Computed values

Q: What does r²SCAN give for ScPd₆Zn (No. 123)?
A: The unscreened plasma energy of free electrons is 4.70 eV, the least unscreened plasma energy over polarisations is 4.42 eV, the lowest plasmon is 9.22 eV, the sunlight absorbed by an opaque piece is 40 %, the daylight through a 10 nm film is 17 % and the width of hyperbolic range is 0.00 eV.

Task: estimate the r²SCAN result for AuGe₅Se₄ (No. 139).
Answer: unscreened plasma energy of free electrons 4.71 eV, least unscreened plasma energy over polarisations 4.45 eV, lowest plasmon 7.79 eV, plasmonic quality −ε1/ε2 at 633 nm 0.10, sunlight absorbed by an opaque piece 33 % and daylight through a 10 nm film 9 %

Q: What does r²SCAN give for TaPd₈Al₂ (No. 71)?
A: The unscreened plasma energy of free electrons is 3.95 eV, the least unscreened plasma energy over polarisations is 3.12 eV, the sunlight absorbed by an opaque piece is 42 %, the daylight through a 10 nm film is 16 %, the width of hyperbolic range is 0.00 eV and the mean interband ε2 from 800 to 2500 nm is 28.

Q: What does r²SCAN give for Ca₂Au₃In (No. 69)?
A: The unscreened plasma energy of free electrons is 5.04 eV, the least unscreened plasma energy over polarisations is 4.93 eV, the lowest plasmon is 11.01 eV, the plasmonic quality −ε1/ε2 at 633 nm is 1.0, the sunlight absorbed by an opaque piece is 32 % and the daylight through a 10 nm film is 44 %.

Q: What does r²SCAN give for BaCuSi (P213)?
A: The unscreened plasma energy of free electrons is 2.07 eV, the lowest plasmon is 0.96 eV, the width of clear window above plasmon is 0.00 eV, the sunlight absorbed by an opaque piece is 52 %, the daylight through a 10 nm film is 24 % and the mean interband ε2 from 800 to 2500 nm is 19.

Q: What does r²SCAN give for La3YCo (C2/m)?
A: The unscreened plasma energy of free electrons is 2.30 eV, the least unscreened plasma energy over polarisations is 2.00 eV, the lowest plasmon is 10.70 eV, the plasmonic quality −ε1/ε2 at 633 nm is 0.05, the sunlight absorbed by an opaque piece is 40 % and the daylight through a 10 nm film is 21 %.

Task: estimate the r²SCAN result for ordered LaPdSb₀.₅P₀.₅ (No. 187).
Answer: unscreened plasma energy of free electrons 1.53 eV, least unscreened plasma energy over polarisations 0.56 eV, lowest plasmon 13.24 eV, sunlight absorbed by an opaque piece 54 %, daylight through a 10 nm film 30 % and width of hyperbolic range 0.06 eV

Task: estimate the r²SCAN result for FeNi₂Cu (No. 139).
Answer: unscreened plasma energy of free electrons 6.44 eV, least unscreened plasma energy over polarisations 6.07 eV, lowest plasmon 6.44 eV, plasmonic quality −ε1/ε2 at 633 nm 0.25, sunlight absorbed by an opaque piece 33 % and daylight through a 10 nm film 15 %

Q: What does r2SCAN+rVV10 give for Sn₄SbSe₃ (No. 139)?
A: The unscreened plasma energy of free electrons is 3.52 eV, the least unscreened plasma energy over polarisations is 2.64 eV, the lowest plasmon is 15.43 eV, the plasmonic quality −ε1/ε2 at 633 nm is 0.02, the sunlight absorbed by an opaque piece is 36 % and the daylight through a 10 nm film is 12 %.

Q: What does r²SCAN give for MgV₂Rh₃ (No. 123)?
A: The unscreened plasma energy of free electrons is 4.22 eV, the least unscreened plasma energy over polarisations is 3.78 eV, the lowest plasmon is 10.56 eV, the plasmonic quality −ε1/ε2 at 633 nm is 0.11, the sunlight absorbed by an opaque piece is 36 % and the daylight through a 10 nm film is 16 %.

Q: What does r²SCAN give for Mg8RuAg2 (Immm)?
A: The unscreened plasma energy of free electrons is 4.45 eV, the least unscreened plasma energy over polarisations is 3.04 eV, the lowest plasmon is 11.28 eV, the plasmonic quality −ε1/ε2 at 633 nm is 0.24, the sunlight absorbed by an opaque piece is 33 % and the daylight through a 10 nm film is 19 %.

Q: What does r²SCAN give for SrNiGa (No. 129)?
A: The unscreened plasma energy of free electrons is 3.85 eV, the least unscreened plasma energy over polarisations is 2.87 eV, the lowest plasmon is 11.48 eV, the plasmonic quality −ε1/ε2 at 633 nm is 0.27, the sunlight absorbed by an opaque piece is 42 % and the daylight through a 10 nm film is 39 %.

Task: estimate the r²SCAN result for FeCoNi₂ (No. 65).
Answer: unscreened plasma energy of free electrons 6.93 eV, least unscreened plasma energy over polarisations 6.72 eV, lowest plasmon 11.67 eV, plasmonic quality −ε1/ε2 at 633 nm 0.33, sunlight absorbed by an opaque piece 32 % and daylight through a 10 nm film 18 %

Task: estimate the r²SCAN result for Ca2Ru3Ir2B4 (Fmmm).
Answer: unscreened plasma energy of free electrons 3.24 eV, least unscreened plasma energy over polarisations 2.90 eV, lowest plasmon 15.62 eV, plasmonic quality −ε1/ε2 at 633 nm 0.17, sunlight absorbed by an opaque piece 46 % and daylight through a 10 nm film 43 %

Task: estimate the r²SCAN result for Y2NiPd (P21/m).
Answer: unscreened plasma energy of free electrons 3.60 eV, least unscreened plasma energy over polarisations 2.88 eV, lowest plasmon 11.83 eV, plasmonic quality −ε1/ε2 at 633 nm 0.12, sunlight absorbed by an opaque piece 42 % and daylight through a 10 nm film 28 %

Task: estimate the r²SCAN result for Zr₂NbIn (No. 123).
Answer: unscreened plasma energy of free electrons 3.67 eV, least unscreened plasma energy over polarisations 3.40 eV, lowest plasmon 16.08 eV, plasmonic quality −ε1/ε2 at 633 nm 0.05, sunlight absorbed by an opaque piece 40 % and daylight through a 10 nm film 21 %

Q: What does r2SCAN+rVV10 give for ScTiTe₄ (No. 10)?
A: The unscreened plasma energy of free electrons is 3.36 eV, the least unscreened plasma energy over polarisations is 2.66 eV, the lowest plasmon is 17.16 eV, the sunlight absorbed by an opaque piece is 56 %, the daylight through a 10 nm film is 45 % and the width of hyperbolic range is 0.00 eV.

Q: What does r²SCAN give for Ba₃Mg₄Ag₂ (No. 12)?
A: The unscreened plasma energy of free electrons is 2.90 eV, the least unscreened plasma energy over polarisations is 2.38 eV, the lowest plasmon is 8.12 eV, the plasmonic quality −ε1/ε2 at 633 nm is 0.91, the sunlight absorbed by an opaque piece is 34 % and the daylight through a 10 nm film is 42 %.

Task: estimate the r²SCAN result for Sr₂Tc₂Si₂C (No. 12).
Answer: unscreened plasma energy of free electrons 2.70 eV, least unscreened plasma energy over polarisations 1.80 eV, lowest plasmon 13.18 eV, sunlight absorbed by an opaque piece 56 %, daylight through a 10 nm film 34 % and width of hyperbolic range 0.00 eV

Task: estimate the r²SCAN result for Sc₃Ni₂Si₃ (No. 63).
Answer: unscreened plasma energy of free electrons 2.62 eV, least unscreened plasma energy over polarisations 2.01 eV, lowest plasmon 16.95 eV, sunlight absorbed by an opaque piece 49 %, daylight through a 10 nm film 28 % and width of hyperbolic range 0.00 eV

Task: estimate the r²SCAN result for La₂Zn₅Al (No. 63).
Answer: unscreened plasma energy of free electrons 2.75 eV, least unscreened plasma energy over polarisations 2.45 eV, lowest plasmon 12.45 eV, plasmonic quality −ε1/ε2 at 633 nm 0.11, sunlight absorbed by an opaque piece 39 % and daylight through a 10 nm film 22 %

Q: What does r²SCAN give for CaPdZn4 (F-43m)?
A: The unscreened plasma energy of free electrons is 1.67 eV, the lowest plasmon is 12.27 eV, the interband onset is 0.89 eV, the plasmonic quality −ε1/ε2 at 633 nm is 0.23, the sunlight absorbed by an opaque piece is 37 % and the daylight through a 10 nm film is 15 %.

Task: estimate the r²SCAN result for Pd₂CuIn (No. 59).
Answer: unscreened plasma energy of free electrons 7.05 eV, least unscreened plasma energy over polarisations 5.80 eV, plasmonic quality −ε1/ε2 at 633 nm 0.55, sunlight absorbed by an opaque piece 31 %, daylight through a 10 nm film 35 % and width of hyperbolic range 0.00 eV

Q: What does r²SCAN give for Rh₂CuAl₄ (No. 123)?
A: The unscreened plasma energy of free electrons is 7.04 eV, the least unscreened plasma energy over polarisations is 6.67 eV, the lowest plasmon is 18.02 eV, the plasmonic quality −ε1/ε2 at 633 nm is 2.3, the sunlight absorbed by an opaque piece is 27 % and the daylight through a 10 nm film is 59 %.

Task: estimate the r²SCAN result for BaAlGe3 (Fmm2).
Answer: unscreened plasma energy of free electrons 5.67 eV, least unscreened plasma energy over polarisations 1.61 eV, lowest plasmon 12.57 eV, sunlight absorbed by an opaque piece 40 %, daylight through a 10 nm film 21 % and width of hyperbolic range 0.88 eV

Task: estimate the r2SCAN+rVV10 result for La₆P₅F (No. 12).
Answer: unscreened plasma energy of free electrons 3.36 eV, lowest plasmon 1.22 eV, width of clear window above plasmon 0.32 eV, sunlight absorbed by an opaque piece 65 %, daylight through a 10 nm film 53 % and width of hyperbolic range 0.00 eV

Task: estimate the r2SCAN+rVV10 result for SnAsN (No. 14).
Answer: unscreened plasma energy of free electrons 5.97 eV, least unscreened plasma energy over polarisations 0.06 eV, lowest plasmon 9.10 eV, plasmonic quality −ε1/ε2 at 633 nm 0.07, sunlight absorbed by an opaque piece 45 % and daylight through a 10 nm film 27 %

Q: What does r²SCAN give for Sr₃Ir₂C (No. 15)?
A: The unscreened plasma energy of free electrons is 3.22 eV, the least unscreened plasma energy over polarisations is 1.48 eV, the lowest plasmon is 10.07 eV, the sunlight absorbed by an opaque piece is 55 %, the daylight through a 10 nm film is 47 % and the width of hyperbolic range is 0.00 eV.

Q: What does r²SCAN give for V₃W₃Ge₂ (No. 155)?
A: The unscreened plasma energy of free electrons is 3.27 eV, the lowest plasmon is 22.13 eV, the sunlight absorbed by an opaque piece is 40 %, the daylight through a 10 nm film is 13 %, the width of hyperbolic range is 0.00 eV and the mean interband ε2 from 800 to 2500 nm is 43.

Q: What does r²SCAN give for SrY(BO₃)₂ (No. 148)?
A: The unscreened plasma energy of free electrons is 1.00 eV, the least unscreened plasma energy over polarisations is 0.57 eV, the lowest plasmon is 0.61 eV, the width of clear window above plasmon is 0.18 eV, the sunlight absorbed by an opaque piece is 89 % and the daylight through a 10 nm film is 95 %.

Q: What does r²SCAN give for ScPd₂Sb (No. 59)?
A: The unscreened plasma energy of free electrons is 1.94 eV, the least unscreened plasma energy over polarisations is 1.71 eV, the lowest plasmon is 12.47 eV, the sunlight absorbed by an opaque piece is 48 %, the daylight through a 10 nm film is 25 % and the width of hyperbolic range is 0.00 eV.

Task: estimate the r²SCAN result for IrAuIn₄ (No. 123).
Answer: unscreened plasma energy of free electrons 6.77 eV, least unscreened plasma energy over polarisations 6.55 eV, lowest plasmon 12.65 eV, plasmonic quality −ε1/ε2 at 633 nm 0.90, sunlight absorbed by an opaque piece 30 % and daylight through a 10 nm film 43 %